{"compound": "TiN (100), bare", "system": "(2,4-dimethylpentadienyl)(ethylcyclopentadienyl)ruthenium adsorbed on a full inhibitor layer of bis(dimethylamino)dimethylsilane (bound by SiMe2(NMe2)2 → SiC4H12N* + C2H6N*; 1.1 per nm²), less one molecule per cell,, in-plane cell area 1.78 nm²", "method": "r2SCAN+rVV10", "remark": "not checked against measurements; its electronic state is in doubt", "adsorption energy of the intact molecule, negative when bound [eV]": -1.21}
{"compound": "amorphous SiO2 surface with an OH density of 4.1 nm⁻²", "system": "RuO4 adsorbed on a full inhibitor layer of CF3COOH (bound by CF3COOH + OH* → C2O2F3* + H2O; 3.4 per nm²), in-plane cell area 1.45 nm²", "method": "optB88-vdW//r2SCAN+rVV10", "remark": "not checked against measurements; one patch of a glass that a learned potential made; the slab has a lower form", "adsorption energy of the intact molecule, negative when bound [eV]": -0.49}
{"compound": "bare W(110)", "system": "MoOCl4 adsorbed on a full inhibitor layer of acetylacetone (enol) (bound by Hacac → C5H7O2* + ½ H2; 2.7 per nm²), less one molecule per cell,, 1.48 nm² cell", "method": "rev-vdW-DF2//r2SCAN+rVV10", "remark": "not checked against measurements", "adsorption energy of the intact molecule, negative when bound [eV]": -5.42}
{"compound": "clean ruthenium (0001) surface", "system": "tetrakis(tert-butoxo)hafnium adsorbed on a full inhibitor layer of 3-hexyne (bound by hexyne → C6H9* + ½ H2; 3.2 per nm²), in-plane cell area 1.57 nm²", "method": "rev-vdW-DF2//r2SCAN+rVV10", "remark": "not checked against measurements", "adsorption energy of the intact molecule, negative when bound [eV]": -0.85}
{"compound": "amorphous HfO2 surface with an OH density of 6.7 nm⁻²", "system": "bis(dimethylamino)dimethylsilane adsorbed, in-plane cell area 1.19 nm²", "method": "optB88-vdW//r2SCAN+rVV10", "remark": "not checked against measurements; one patch of a glass that a learned potential made", "adsorption energy of the intact molecule, negative when bound [eV]": -1.27}
{"compound": "clean molybdenum (110) surface", "system": "diethylzinc adsorbed on a full inhibitor layer of (dimethylamino)trimethylsilane (bound by SiMe3(NMe2) → SiC5H14N* + ½ H2; 2.0 per nm²), in-plane cell area 1.54 nm²", "method": "rev-vdW-DF2//r2SCAN+rVV10", "remark": "not checked against measurements; the adsorbed precursor has a lower state, perhaps behind a barrier; the inhibitors move aside, over an unknown barrier", "adsorption energy of the intact molecule, negative when bound [eV]": -0.92}
{"compound": "bare Cu(111)", "system": "bis(cyclopentadienyl)dimethylhafnium adsorbed, 0.88 nm² cell", "method": "RPBE//r2SCAN+rVV10", "remark": "not checked against measurements", "adsorption energy of the intact molecule, negative when bound [eV]": 0.44}
{"compound": "amorphous Si3N4, surface groups: 4.3 NH2/nm² + 4.3 NH/nm²", "system": "tetrakis(tert-butoxo)hafnium adsorbed on a full inhibitor layer of acetic acid (bound by AcOH + NH2* → C2H3O2* + NH3; 4.3 per nm²), in-plane cell area 1.16 nm²", "method": "HSE06-D3(BJ)//r2SCAN+rVV10", "remark": "not checked against measurements; crowded by its periodic images; one patch of a glass that a learned potential made; the slab has a lower form", "adsorption energy of the intact molecule, negative when bound [eV]": -0.95}
{"compound": "amorphous Al2O3 surface with an OH density of 7.2 nm⁻²", "system": "methylsilane adsorbed, in-plane cell area 1.11 nm²", "method": "rev-vdW-DF2//r2SCAN+rVV10", "remark": "not checked against measurements; includes a surface proton's move; one patch of a glass that a learned potential made; the slab has a lower form", "adsorption energy of the intact molecule, negative when bound [eV]": -0.45}
{"compound": "amorphous WO3 with 4.1 × 10¹⁴ OH/cm² (model of W native oxide)", "system": "bis(cyclopentadienyl)ruthenium adsorbed, in-plane cell area 1.46 nm²", "method": "optB88-vdW//r2SCAN+rVV10", "remark": "not checked against measurements; one patch of a glass that a learned potential made", "adsorption energy of the intact molecule, negative when bound [eV]": -1.13}